Computed values

Calculations on an O atom (bonded to 2 In and 2 Zn; 2.92 Å from the defect) at an O vacancy holding two H (charge 0; as two H on metals; the missing O was bonded to 1 Ga and 2 Zn; nearest metals Ga at 1.9 Å, Zn at 1.9 Å, Zn at 2.1 Å, Zn at 3.1 Å and Ga at 3.3 Å) in In-Ga-Zn oxide (amorphous, 1:1:2 metal atomic ratio) with r2SCAN (remark: such values missed their lab check; a learned potential made the glass) yield a ¹⁷O QCC (C_Q) of -3.24 MHz and an EFG asymmetry parameter η of 0.82. With LAK on r²SCAN geometries, we obtain for an O atom (bonded to 2 In and 1 Ga; 2.54 Å from the defect) at an O vacancy (charge +2; the missing O was bonded to 1 In and 2 Ga; nearest metals Ga at 1.7 Å, Ga at 2.3 Å, In at 2.5 Å, Ga at 3.0 Å and Ga at 3.2 Å) in In-Ga-O in the amorphous phase (In:Ga at. ratio 1:5) (remark: such values missed their lab check; a learned potential made the glass) a ¹⁷O QCC (C_Q) of 4.24 MHz. Calculations on an O atom (bonded to 1 In and 2 Ga at 1.83 to 2.15 Å) in In-Ga-O in the amorphous phase (In:Ga at. ratio 1:2) (sample 3, generated by quenching, no defect introduced) with r2SCAN (remark: such values missed their lab check; a learned potential made the glass) yield a ¹⁷O QCC (C_Q) of 5.93 MHz and an EFG asymmetry parameter η of 0.67. With HSE06 on r²SCAN geometries, we obtain for an O atom (bonded to 1 In and 3 Zn; 3.59 Å from the defect) at an O vacancy with one H 3.7 Å away (charge +1; as H on metal; the missing O was bonded to 3 In and 1 Zn; the metals nearest to the vacant site are Zn at 1.6 Å, In at 2.1 Å, In at 2.6 Å, Zn at 3.0 Å and In at 3.0 Å) in In-Ga-Zn oxide (amorphous, 5:1:3 metal atomic ratio) (remark: such values missed their lab check; a learned potential made the glass) a ¹⁷O QCC (C_Q) of 3.01 MHz. Calculations on an O atom (bonded to 4 Zn; 2.82 Å from the defect) at an O vacancy with one H 2.9 Å away (charge -1; as H on metal; the missing O was bonded to 4 Zn; the metals nearest to the vacant site are Zn at 1.1 Å, Zn at 1.6 Å, Zn at 2.2 Å, Zn at 3.2 Å and Zn at 3.3 Å) in amorphous In-Ga-Zn oxide (In:Ga:Zn = 1:1:4) with LAK on r²SCAN geometries (remark: such values missed their lab check; a learned potential made the glass; metals trap two of the electrons, and in HSE06 such forms are almost never as stable as charge +1; includes a lasting rearrangement of the glass; the sign means little, as η is near 1) yield a ¹⁷O QCC (C_Q) of 0.81 MHz. Calculations on an O atom (bonded to 3 Ga at 1.83 to 1.90 Å) in Ga-Zn-O in the amorphous phase (Ga:Zn at. ratio 1:1) (sample 6, generated by quenching, no defect introduced) with HSE06 on r²SCAN geometries (remark: such values missed their lab check; a learned potential made the glass) yield a ¹⁷O QCC (C_Q) of 5.78 MHz. With HSE06 on r²SCAN geometries, we obtain for an O atom (bonded to 1 Ga and 3 Zn; 2.91 Å from the defect) at an O vacancy with one H 3.5 Å away (charge -1; as H on metal; the missing O was bonded to 1 In, 1 Ga and 1 Zn; the metals nearest to the vacant site are Zn at 1.7 Å, In at 1.9 Å, In at 2.4 Å, Zn at 3.3 Å and In at 3.4 Å) in In-Ga-Zn oxide (amorphous, 2:1:2 metal atomic ratio) (remark: such values missed their lab check; a learned potential made the glass; it may ionize in a larger cell; metals trap two of the electrons, and in HSE06 such forms are almost never as stable as charge +1) a ¹⁷O QCC (C_Q) of -3.30 MHz. With LAK on r²SCAN geometries, we obtain for an O atom (bonded to 2 In and 1 Ga; 2.77 Å from the defect) at interstitial H (charge -1; as a hydroxyl; nearest metals Ga at 2.3 Å, Ga at 2.6 Å, Zn at 2.6 Å, Ga at 2.7 Å and In at 2.9 Å) in In-Ga-Zn oxide (amorphous, 3:2:1 metal atomic ratio) (remark: such values missed their lab check; a learned potential made the glass; it may ionize in a larger cell; metals trap two of the electrons, and in HSE06 such forms are almost never as stable as charge +1) a ¹⁷O QCC (C_Q) of 4.50 MHz. Calculations on an O atom (bonded to 2 In and 1 Ga; 3.11 Å from the defect) at an O vacancy (charge +2; the missing O was bonded to 2 In, 1 Ga and 1 Zn; nearest metals Zn at 2.2 Å, Ga at 2.3 Å, In at 2.5 Å, In at 2.5 Å and Ga at 3.2 Å) in In-Ga-Zn oxide (amorphous, 4:1:1 metal atomic ratio) with HSE06 on r²SCAN geometries (remark: such values missed their lab check; a learned potential made the glass; includes a lasting rearrangement of the glass) yield a ¹⁷O QCC (C_Q) of 5.74 MHz. Calculations on an O atom (bonded to 1 Ga and 2 Zn; 3.16 Å from the defect) at interstitial H (charge +1; as a hydroxyl; nearest metals Zn at 2.2 Å, Ga at 2.5 Å, Zn at 2.5 Å, Zn at 2.9 Å and Ga at 3.0 Å) in Ga-Zn-O in the amorphous phase (Ga:Zn at. ratio 1:2) with HSE06 on r²SCAN geometries (remark: such values missed their lab check; a learned potential made the glass) yield a ¹⁷O QCC (C_Q) of 4.43 MHz. Calculations on an O atom (bonded to 2 In and 2 Zn at 1.90 to 2.21 Å) in amorphous In-Ga-Zn oxide (In:Ga:Zn = 2:1:3) (defect-free, quenched sample 6) with HSE06 on r²SCAN geometries (remark: such values missed their lab check; a learned potential made the glass) yield a ¹⁷O QCC (C_Q) of 3.50 MHz. Calculations on an O atom (bonded to 2 In and 1 Ga; 3.04 Å from the defect) at an O vacancy holding one H (charge +1; as H on metal; the missing O was bonded to 1 In and 2 Ga; nearest metals Ga at 1.6 Å, In at 2.1 Å, Ga at 2.1 Å, In at 3.5 Å and Ga at 3.7 Å) in In-Ga-O in the amorphous phase (In:Ga at. ratio 1:1) with r2SCAN (remark: such values missed their lab check; a learned potential made the glass) yield a ¹⁷O QCC (C_Q) of 2.81 MHz and an EFG asymmetry parameter η of 0.61. Calculations on an O atom (bonded to 3 In and 1 Zn; 2.62 Å from the defect) at an O vacancy holding one H (charge -1; as H on metal; the missing O was bonded to 2 In and 1 Ga; nearest metals In at 1.8 Å, In at 1.8 Å, Ga at 2.1 Å, In at 3.1 Å and Ga at 3.2 Å) in In-Ga-Zn oxide (amorphous, 4:2:3 metal atomic ratio) with r2SCAN (remark: such values missed their lab check; a learned potential made the glass; it may ionize in a larger cell; metals trap two of the electrons, and in HSE06 such forms are almost never as stable as charge +1) yield a ¹⁷O QCC (C_Q) of -1.63 MHz and an EFG asymmetry parameter η of 0.77. Calculations on an O atom (bonded to 1 In and 3 Zn at 1.92 to 2.08 Å) in In-Zn-O in the amorphous phase (In:Zn at. ratio 1:1) (sample 5, generated by quenching, no defect introduced) with r2SCAN (remark: such values missed their lab check; a learned potential made the glass) yield a ¹⁷O QCC (C_Q) of 3.36 MHz and an EFG asymmetry parameter η of 0.56. Calculations on an O atom (bonded to 2 In and 2 Zn; 2.92 Å from the defect) at an O vacancy holding one H (charge +1; as H on metal; the missing O was bonded to 1 In and 3 Zn; nearest metals Zn at 1.7 Å, Zn at 2.0 Å, Zn at 2.3 Å, In at 2.8 Å and In at 3.1 Å) in In-Zn-O in the amorphous phase (In:Zn at. ratio 1:2) with LAK on r²SCAN geometries (remark: such values missed their lab check; a learned potential made the glass; includes a lasting rearrangement of the glass; the sign means little, as η is near 1) yield a ¹⁷O QCC (C_Q) of 2.60 MHz. With r2SCAN, we obtain for an O atom (bonded to 3 Ga; 3.08 Å from the defect) at an O vacancy (charge +2; the missing O was bonded to 3 Ga; nearest metals Ga at 1.6 Å, Ga at 2.2 Å, Ga at 2.6 Å, Ga at 3.3 Å and Ga at 3.4 Å) in Ga-Zn-O in the amorphous phase (Ga:Zn at. ratio 5:1) (remark: such values missed their lab check; a learned potential made the glass; includes a lasting rearrangement of the glass) a ¹⁷O QCC (C_Q) of 4.91 MHz and an EFG asymmetry parameter η of 0.60. With HSE06 on r²SCAN geometries, we obtain for an O atom (bonded to 4 Zn; 2.78 Å from the defect) at an O vacancy holding one H (charge -1; as H on metal; the missing O was bonded to 2 Ga and 1 Zn; nearest metals Ga at 1.4 Å, Ga at 1.6 Å, Zn at 1.7 Å, Zn at 3.2 Å and Zn at 3.3 Å) in amorphous Ga-Zn oxide (Ga:Zn = 1:5) (remark: such values missed their lab check; a learned potential made the glass; it may ionize in a larger cell; metals trap two of the electrons, and in HSE06 such forms are almost never as stable as charge +1) a ¹⁷O QCC (C_Q) of 1.69 MHz. Calculations on an O atom (bonded to 4 In; 3.63 Å from the defect) at an O vacancy (charge 0; the missing O was bonded to 4 In; nearest metals In at 1.4 Å, In at 2.0 Å, In at 2.4 Å, In at 2.8 Å and Zn at 3.7 Å) in In-Zn-O in the amorphous phase (In:Zn at. ratio 2:1) with LAK on r²SCAN geometries (remark: such values missed their lab check; a learned potential made the glass) yield a ¹⁷O QCC (C_Q) of 2.15 MHz. With LAK on r²SCAN geometries, we obtain for an O atom (bonded to 2 In and 1 Zn; 2.44 Å from the defect) at an O vacancy with one H 2.7 Å away (charge -1; as H on metal; the missing O was bonded to 2 In and 1 Ga; the metals nearest to the vacant site are In at 1.5 Å, Ga at 1.7 Å, In at 2.9 Å, Zn at 3.2 Å and In at 3.3 Å) in In-Ga-Zn oxide (amorphous, 3:1:1 metal atomic ratio) (remark: such values missed their lab check; a learned potential made the glass; metals trap two of the electrons, and in HSE06 such forms are almost never as stable as charge +1; includes a lasting rearrangement of the glass) a ¹⁷O QCC (C_Q) of 3.61 MHz. With r2SCAN, we obtain for an O atom (bonded to 3 Ga; 3.61 Å from the defect) at an O vacancy with two H 3.4 and 5.8 Å away (charge +2; as one H on metal and a hydroxyl; the missing O was bonded to 2 Ga and 1 Zn; the metals nearest to the vacant site are Ga at 1.7 Å, Ga at 2.0 Å, Zn at 2.2 Å, Ga at 3.3 Å and Zn at 3.4 Å) in amorphous Ga-Zn oxide (Ga:Zn = 2:1) (remark: such values missed their lab check; a learned potential made the glass; includes a lasting rearrangement of the glass) a ¹⁷O QCC (C_Q) of 4.61 MHz and an EFG asymmetry parameter η of 0.29. Calculations on an O atom (bonded to 4 In; 2.83 Å from the defect) at an O vacancy holding one H (charge +1; as H on metal; the missing O was bonded to 4 In; nearest metals In at 2.1 Å, In at 2.1 Å, In at 2.4 Å, In at 2.5 Å and In at 3.5 Å) in non-crystalline In2O3 with HSE06 on r²SCAN geometries (remark: such values missed their lab check; a learned potential made the glass) yield a ¹⁷O QCC (C_Q) of 1.39 MHz. Calculations on an O atom (bonded to 3 Ga; 3.99 Å from the defect) at interstitial H (charge -1; as H on metal; nearest metals Ga at 1.5 Å, Ga at 2.5 Å, Ga at 2.8 Å, Ga at 3.2 Å and Ga at 3.4 Å) in non-crystalline Ga2O3 with HSE06 on r²SCAN geometries (remark: such values missed their lab check; a learned potential made the glass; usually not the lowest form at this charge) yield a ¹⁷O QCC (C_Q) of 6.04 MHz. Calculations on an O atom (bonded to 1 In and 2 Ga at 1.82 to 2.10 Å) in In-Ga-Zn oxide (amorphous, 2:3:1 metal atomic ratio) (sample 7, generated by quenching, no defect introduced) with r2SCAN (remark: such values missed their lab check; a learned potential made the glass) yield a ¹⁷O QCC (C_Q) of 5.16 MHz and an EFG asymmetry parameter η of 0.45. Calculations on an O atom (bonded to 1 In, 1 Ga and 1 Zn; 2.84 Å from the defect) at an O vacancy (charge +2; the missing O was bonded to 2 Ga and 1 Zn; nearest metals Ga at 2.2 Å, Zn at 2.5 Å, Ga at 2.9 Å, Ga at 3.0 Å and Ga at 3.2 Å) in amorphous In-Ga-Zn oxide (In:Ga:Zn = 1:4:1) with HSE06 on r²SCAN geometries (remark: such values missed their lab check; a learned potential made the glass; includes a lasting rearrangement of the glass) yield a ¹⁷O QCC (C_Q) of 5.45 MHz. With LAK on r²SCAN geometries, we obtain for an O atom (bonded to 1 In and 2 Ga; 2.35 Å from the defect) at an O vacancy (charge +2; the missing O was bonded to 1 In and 2 Ga; nearest metals Ga at 2.4 Å, In at 2.5 Å, Ga at 2.5 Å, Zn at 2.9 Å and Zn at 3.3 Å) in In-Ga-Zn oxide (amorphous, 1:3:2 metal atomic ratio) (remark: such values missed their lab check; a learned potential made the glass) a ¹⁷O QCC (C_Q) of 5.19 MHz. Calculations on an O atom (bonded to 1 In and 2 Zn; 2.76 Å from the defect) at interstitial H (charge +1; as a hydroxyl; nearest metals Zn at 2.3 Å, Zn at 2.5 Å, In at 2.8 Å, In at 2.8 Å and In at 3.0 Å) in amorphous In-Zn oxide (In:Zn = 1:3) with LAK on r²SCAN geometries (remark: such values missed their lab check; a learned potential made the glass; includes a lasting rearrangement of the glass) yield a ¹⁷O QCC (C_Q) of 4.05 MHz. With HSE06 on r²SCAN geometries, we obtain for an O atom (bonded to 2 In and 1 Ga; 2.70 Å from the defect) at an O vacancy holding two H (charge 0; as two H on metals; the missing O was bonded to 2 In and 2 Ga; nearest metals Ga at 2.0 Å, Ga at 2.0 Å, In at 2.6 Å, In at 2.6 Å and Ga at 3.5 Å) in amorphous In-Ga oxide (In:Ga = 2:1) (remark: such values missed their lab check; a learned potential made the glass) a ¹⁷O QCC (C_Q) of 4.90 MHz. With HSE06 on r²SCAN geometries, we obtain for an O atom (bonded to 4 Zn at 1.91 to 2.09 Å) in In-Zn-O in the amorphous phase (In:Zn at. ratio 1:5) (sample 3, generated by quenching, no defect introduced) (remark: such values missed their lab check; a learned potential made the glass) a ¹⁷O QCC (C_Q) of 2.76 MHz. Calculations on an O atom (bonded to 3 In and 1 Ga; 2.91 Å from the defect) at an O vacancy holding two H (charge +2; as one H on metal and a hydroxyl; the missing O was bonded to 4 In; nearest metals In at 2.2 Å, In at 2.2 Å, In at 2.2 Å, In at 2.7 Å and In at 3.8 Å) in amorphous In-Ga oxide (In:Ga = 3:1) with HSE06 on r²SCAN geometries (remark: such values missed their lab check; a learned potential made the glass; the sign means little, as η is near 1) yield a ¹⁷O QCC (C_Q) of 3.31 MHz. With r2SCAN, we obtain for an O atom (bonded to 3 In and 1 Zn; 3.25 Å from the defect) at an O vacancy (charge 0; the missing O was bonded to 3 In and 1 Zn; nearest metals Zn at 1.5 Å, In at 2.1 Å, In at 2.1 Å, In at 2.6 Å and In at 3.5 Å) in In-Ga-Zn oxide (amorphous, 2:1:1 metal atomic ratio) (remark: such values missed their lab check; a learned potential made the glass; it may ionize in a larger cell) a ¹⁷O QCC (C_Q) of 2.83 MHz and an EFG asymmetry parameter η of 0.62. Calculations on an O atom (bonded to 2 Ga and 1 Zn; 3.24 Å from the defect) at an O vacancy (charge +2; the missing O was bonded to 1 In, 1 Ga and 1 Zn; nearest metals Ga at 2.4 Å, In at 2.5 Å, Zn at 2.6 Å, Ga at 2.8 Å and Zn at 3.3 Å) in amorphous InGaZnO4 of low density (5.24 g/cm³) with HSE06 on r²SCAN geometries (remark: such values missed their lab check; a learned potential made the glass) yield a ¹⁷O QCC (C_Q) of 5.83 MHz. Calculations on an O atom (neighbours In at 2.12 Å (which has 5 O), In at 2.12 Å (4 O), In at 2.16 Å (5 O); 2.52 Å from the defect) at an O vacancy holding one H (charge +1; as H on metal; the missing O was bonded to 4 In; nearest metals In at 2.1 Å, In at 2.1 Å, In at 2.5 Å, In at 2.9 Å and Zn at 3.7 Å) in In-Ga-Zn oxide (amorphous, 10:1:1 metal atomic ratio) with LAK on r²SCAN geometries (remark: such values missed their lab check; a learned potential made the glass) yield a ¹⁷O QCC (C_Q) of 4.72 MHz and an EFG asymmetry parameter η of 0.46.